{"formula": "MgCdZn₆O₈", "sg": "Pm", "xc": "AM05", "CBM effective mass [m_e]": 0.17}
{"formula": "PbZnSe2", "sg": "R3m", "xc": "PBE", "CBM effective mass [m_e]": 0.17}